First-principles data

| crystal | space group | functional | remark | result |
|---|---|---|---|---|
| ScCu2Si2 | I4/mmm, #139 | DFT-r2SCAN | - | B0 131 GPa |
| Ca4Cu3Ge | Pmm2, #25 | DFT-r2SCAN | metallic, and in good metals electrons carry most of the heat | bulk-to-shear modulus ratio 1.88; longitudinal wave velocity 4.45 km/s; transverse speed of sound 2.48 km/s; Debye sound velocity vD 2.76 km/s; Debye temperature 285 K; minimal lattice thermal conductivity (k_min) 0.63 W m-1 K-1 |
| Ca3ScRhO6 | R-3c, #167 | DFT-HSE06 | - | calculated E_gap 4.26 eV |
| Pr2(C2O4)3·6H2O | P-1, #2 | r2SCAN+rVV10 | - | elastic stiffness C24 -3.4 GPa; elastic stiffness C25 -2.3 GPa; elastic stiffness C26 2.1 GPa; elastic stiffness C34 19.0 GPa; elastic stiffness C35 -7.9 GPa; elastic stiffness C36 1.7 GPa |
| ZnGa15 | P-6m2 | DFT-r2SCAN | - | formation enthalpy 0.16 eV per atom |
| Cu5SnO4(BO3)2 | P2_1/c, #14 | r2SCAN+U | - | average Bader volume of Cu 9.6 Å^3; average Bader volume of Sn 9.8 Å^3; average Bader volume of B 1.6 Å^3; average Bader volume of O 12.4 Å^3 |
| TaNb14Zn | P4/mmm, #123 | DFT-r2SCAN | - | color coordinate L* 84; CIELAB red-green coordinate a* 3; b* 9; C*ab 10 |
| Y2Mg3Au4 | P-3m1, #164 | DFT-r2SCAN | - | DOS at EF 0.52 per eV per atom |
| NiTi4O4(PO4)4 | P21/c | r2SCAN+U | - | hole effective density of states (Nv) at room temperature 8.1e+19 per cm³; ΔE to next VB (same spin) 0.00 eV; energy spacing ΔE between the α- and β-spin valence-band tops 0.11 eV |
| PtSeCl | P42/mmc | DFT-r2SCAN | - | Fermi-level density of states g(EF) in the presence of SOC 0.20 per eV per atom |
| C17H14N2O2 | P-1, #2 | r2SCAN+rVV10 | - | shortest C–H bond length 1.08 Å; shortest C–O bond length 1.23 Å; shortest C–N bond length 1.30 Å; minimum C–C interatomic distance 1.35 Å; minimum N–N interatomic distance 1.36 Å |
| K2SiAs2 | Ibam | r2SCAN+rVV10 | - | bulk-to-shear modulus ratio 2.16; longitudinal wave velocity 3.76 km/s; transverse speed of sound 2.01 km/s; Debye sound velocity vD 2.25 km/s; Debye temperature 218 K; minimal lattice thermal conductivity (k_min) 0.46 W m-1 K-1 |